Zr₂AuAg [I4/mmm, No. 139] by HSE12 => computed E_gap 0.00 eV